Simulation summary

ZnO, Ni replacing Zn, charge state +1, 3 unpaired electrons, free-carrier scattering neglected, defect concentration 1 × 10²⁰ cm⁻³, directionally averaged; r2SCAN + T-matrix and Boltzmann transport (remark: this method missed its lab check on dopants that give free carriers; the defect's scattering is probably a little low; leaves out scattering by the defect's spin or reorientation); LTC at 300 K with the defect modelled solely by changes in interatomic force constants 44.7 W/m·K
monoclinic Ga₂O₃, Sc replacing Ga, charge-neutral defects at octahedral gallium sites, mean over crystal directions; PBEsol (partly with r2SCAN force constants) + T-matrix and Boltzmann transport (remark: the same calculation in r2SCAN missed its lab check); lattice contribution to the thermal conductivity at 300 K with 1 × 10¹⁷ defects per cm³ 17.0 W/m·K; phononic thermal conductivity at 300 K with 1 × 10¹⁸ defects per cubic centimeter 17.0 W/m·K; k_L (300 K, defect conc. 1e19 cm⁻³) 16.9 W/m·K; k_ph (300 K, defect conc. 1e20 cm⁻³) 16.5 W/m·K; lattice thermal conductivity at 300 K for a defect concentration of 1 × 10²¹ cm⁻³ 13.6 W/m·K
AlN, Au replacing Al, charge state +1, 3 unpaired electrons, free-carrier scattering neglected, defect concentration 1 × 10²⁰ cm⁻³, directionally averaged; HSE06 (partly with r2SCAN force constants) + T-matrix and Boltzmann transport (remark: the same calculation in r2SCAN missed its lab check on dopants that give free carriers; the defect's scattering is probably a little low; leaves out scattering by the defect's spin or reorientation; from a small supercell, whose images affect the defect strongly); LTC at 300 K with the defect modelled solely by changes in interatomic force constants 183 W/m·K
MgO (space group Fm-3m), Pb on Mg's site, neutral, 1e20 defects/cm³; HSE06 (partly with r2SCAN force constants) + T-matrix and Boltzmann transport (remark: the same calculation in r2SCAN missed its lab check); κ_lat at 300 K with the defects modeled as pure mass disorder 41.8 W/m·K; LTC at 300 K with the defect modelled solely by changes in interatomic force constants 40.2 W/m·K
InP, Y replacing In, zero net charge; HSE06 (partly with r2SCAN force constants) + T-matrix and Boltzmann transport (remark: the same calculation in r2SCAN missed its lab check); lattice contribution to the thermal conductivity at 300 K with 1 × 10¹⁷ defects per cm³ 71.4 W/m·K; phononic thermal conductivity at 300 K with 1 × 10¹⁸ defects per cubic centimeter 69.0 W/m·K; k_L (300 K, defect conc. 1e19 cm⁻³) 54.9 W/m·K; k_ph (300 K, defect conc. 1e20 cm⁻³) 30.7 W/m·K; lattice thermal conductivity at 300 K for a defect concentration of 1 × 10²¹ cm⁻³ 14.0 W/m·K
zinc-blende GeSi (space group F-43m), Mg on Si's site, ordered model, charge -2, no free-carrier scattering, 1e20 defects/cm³; r2SCAN + T-matrix and Boltzmann transport (remark: this method missed its lab check on dopants that give free carriers; the change in the bonds probably reaches beyond the atoms calculated; the real, disordered material conducts heat much less well); κ_lat at 300 K with the defects modeled as pure mass disorder 127 W/m·K; LTC at 300 K with the defect modelled solely by changes in interatomic force constants 49.3 W/m·K
corundum (Al₂O₃), F replacing O, orientationally averaged, 1×10²⁰ cm⁻³ defects in the -1 charge state, F displaced on relaxation into an interstitial–vacancy-like pair, without phonon–carrier scattering; HSE06 (partly with r2SCAN force constants) + T-matrix and Boltzmann transport (remark: the same calculation in r2SCAN missed its lab check on dopants that give free carriers); κ_lat at 300 K with the defects modeled as pure mass disorder 37.3 W/m·K
4H-SiC, Rh replacing Si, polytype 4H, site Si_h, q = +1, N_def = 1E20 cm^-3, carrier scattering excluded, direction-averaged; r2SCAN + T-matrix and Boltzmann transport (remark: this method missed its lab check on dopants that give free carriers; the defect's scattering is probably a little low); LTC at 300 K with the defect modelled solely by changes in interatomic force constants 300 W/m·K
GaP, Sb replacing Ga, zero net charge; r2SCAN + T-matrix and Boltzmann transport (remark: this method missed its lab check; its structure depends on the supercell's size); lattice contribution to the thermal conductivity at 300 K with 1 × 10¹⁷ defects per cm³ 101 W/m·K; phononic thermal conductivity at 300 K with 1 × 10¹⁸ defects per cubic centimeter 86.6 W/m·K; k_L (300 K, defect conc. 1e19 cm⁻³) 53.3 W/m·K; k_ph (300 K, defect conc. 1e20 cm⁻³) 23.3 W/m·K
bixbyite In₂O₃ (space group Ia3̄), N replacing O, uncharged, spin moment 1 μ_B per defect, 1e20 defects per cm³; HSE06 (partly with r2SCAN force constants) + T-matrix and Boltzmann transport (remark: the same calculation in r2SCAN missed its lab check; leaves out scattering by the defect's spin or reorientation); κ_ph at 300 K for a 20 nm phonon-boundary scattering length 3.69 W/m·K; κ_ph at 300 K for a 100 nm phonon-boundary scattering length 6.00 W/m·K; κ_ph at 300 K for a 1000 nm phonon-boundary scattering length 9.83 W/m·K
zinc-blende BP (space group F-43m), Sb on B's site, charge +1, 1 unpaired electron, no free-carrier scattering, 1e20 defects/cm³; HSE06 (partly with r2SCAN force constants) + T-matrix and Boltzmann transport (remark: the same calculation in r2SCAN missed its lab check on dopants that give free carriers; leaves out scattering by the defect's spin or reorientation; from a small supercell, whose images affect the defect strongly); κ_ph at 300 K for a 20 nm phonon-boundary scattering length 27.2 W/m·K; κ_ph at 300 K for a 100 nm phonon-boundary scattering length 59.6 W/m·K; κ_ph at 300 K for a 1000 nm phonon-boundary scattering length 93.3 W/m·K
diamond (C), W at a substitutional site, neutral charge state, spin moment 2 μ_B, defect density 1×10²⁰ cm⁻³; r2SCAN + T-matrix and Boltzmann transport (remark: this method missed its lab check; leaves out scattering by the defect's spin or reorientation); κ_lat at 300 K with the defects modeled as pure mass disorder 494 W/m·K; LTC at 300 K with the defect modelled solely by changes in interatomic force constants 699 W/m·K
GaN, O replacing N, q = +1, without phonon-carrier scattering, orientational average; HSE06 (partly with r2SCAN force constants) + T-matrix and Boltzmann transport (remark: the same calculation in r2SCAN missed its lab check on dopants that give free carriers; the defect's scattering is probably a little low); lattice contribution to the thermal conductivity at 300 K with 1 × 10¹⁷ defects per cm³ 239 W/m·K; phononic thermal conductivity at 300 K with 1 × 10¹⁸ defects per cubic centimeter 238 W/m·K; k_L (300 K, defect conc. 1e19 cm⁻³) 232 W/m·K; k_ph (300 K, defect conc. 1e20 cm⁻³) 194 W/m·K; lattice thermal conductivity at 300 K for a defect concentration of 1 × 10²¹ cm⁻³ 117 W/m·K
zincblende AlP (space group F4̄3m), Na replacing Al, charge state -2, free-carrier scattering neglected, defect concentration 1 × 10²⁰ cm⁻³; HSE06 (partly with r2SCAN force constants) + T-matrix and Boltzmann transport (remark: the same calculation in r2SCAN missed its lab check on dopants that give free carriers; the defect's scattering is probably a little low); LTC at 300 K with the defect modelled solely by changes in interatomic force constants 44.9 W/m·K
β-Si₃N₄ (space group P6₃/m), P replacing N, 6h position of the nitrogen sublattice, uncharged, phosphorus off the lattice site after relaxation, 1×10^20 defects per cm³; HSE06 (partly with r2SCAN force constants) + T-matrix and Boltzmann transport (remark: the same calculation in r2SCAN missed its lab check; may not be converged in the phonon mesh; this method makes the pure crystal's conductivity far too high); lattice thermal conductivity perpendicular to the c axis at 300 K 81.5 W/m·K; lattice contribution to the thermal conductivity in the c direction at 300 K 148 W/m·K
zincblende BAs, F replacing As, defect charge +1, spin moment 1 μ_B, off-site F configuration, scattering by free carriers excluded; PBEsol (partly with r2SCAN force constants) + T-matrix and Boltzmann transport (remark: the same calculation in r2SCAN missed its lab check on dopants that give free carriers; leaves out scattering by the defect's spin or reorientation; rough, as it's largely extrapolated to long waves; from a small supercell, whose images affect the defect strongly); lattice thermal conductivity at 300 K for a defect concentration of 1 × 10²¹ cm⁻³ 27.8 W/m·K
Si, Ge at a substitutional site, zero net charge; HSE06 (partly with r2SCAN force constants) + T-matrix and Boltzmann transport (remark: the same calculation in r2SCAN missed its lab check); lattice contribution to the thermal conductivity at 300 K with 1 × 10¹⁷ defects per cm³ 174 W/m·K; phononic thermal conductivity at 300 K with 1 × 10¹⁸ defects per cubic centimeter 172 W/m·K; k_L (300 K, defect conc. 1e19 cm⁻³) 157 W/m·K; k_ph (300 K, defect conc. 1e20 cm⁻³) 107 W/m·K; lattice thermal conductivity at 300 K for a defect concentration of 1 × 10²¹ cm⁻³ 46.7 W/m·K
GaAs, O replacing As, 1E20 defects/cm3 of charge -1, O relaxes away from the ideal site, phonon scattering by carriers not included; PBEsol (partly with r2SCAN force constants) + T-matrix and Boltzmann transport (remark: the same calculation in r2SCAN missed its lab check on dopants that give free carriers; the defect's scattering is probably a little low; from a small supercell, whose images affect the defect strongly; rough, as an atom is too loosely held to be harmonic); κ_ph at 300 K for a 20 nm phonon-boundary scattering length 4.23 W/m·K; κ_ph at 300 K for a 100 nm phonon-boundary scattering length 7.12 W/m·K; κ_ph at 300 K for a 1000 nm phonon-boundary scattering length 9.54 W/m·K
ZnInGaO₄ (space group R3m), vacancy on the O sublattice, ordered structure, O site coordinated by 1 Zn and 3 In, +2 charge state, electron-phonon scattering neglected, defect concentration 1×10²⁰ cm⁻³; HSE06 (partly with r2SCAN force constants) + T-matrix and Boltzmann transport (remark: the same calculation in r2SCAN missed its lab check on dopants that give free carriers; the defect's scattering is probably a little low; the real, disordered material conducts heat much less well; a lower structure may have been missed; this charge state may not be the stable one); lattice thermal conductivity perpendicular to the c axis at 300 K 22.7 W/m·K; lattice contribution to the thermal conductivity in the c direction at 300 K 16.6 W/m·K
Ge, H at a substitutional site, q = -3, H relaxed into a vacancy–H_i-like complex, phonon–electron scattering omitted, n_def = 1 × 10^20 cm^-3; r2SCAN + T-matrix and Boltzmann transport (remark: this method missed its lab check on dopants that give free carriers; rough, as its electronic state depends on the k-points; rough, as an atom is too loosely held to be harmonic; sensitive to a small gap between the defect's levels); κ_lat at 300 K with the defects modeled as pure mass disorder 50.2 W/m·K; LTC at 300 K with the defect modelled solely by changes in interatomic force constants 19.5 W/m·K
zinc-blende InAs (space group F-43m), Zn on In's site, charge -1, no free-carrier scattering, 1e20 defects/cm³; PBEsol (partly with r2SCAN force constants) + T-matrix and Boltzmann transport (remark: the same calculation in r2SCAN missed its lab check on dopants that give free carriers; the defect's scattering is probably a little low; the change in the bonds probably reaches beyond the atoms calculated; the host's gap nearly or wholly closes in this functional); LTC at 300 K with the defect modelled solely by changes in interatomic force constants 19.3 W/m·K
zincblende BN, Fe replacing B, charge state +1, free-carrier scattering neglected, defect concentration 1 × 10²⁰ cm⁻³; HSE06 (partly with r2SCAN force constants) + T-matrix and Boltzmann transport (remark: the same calculation in r2SCAN missed its lab check on dopants that give free carriers; the defect's scattering is probably a little low; from a small supercell, whose images affect the defect strongly); LTC at 300 K with the defect modelled solely by changes in interatomic force constants 585 W/m·K